Computed values

Crystal; Space group; Functional; O Bader charge [e]
monoclinic lithium metavanadate; C2/c, no. 15; r²SCAN; -1.06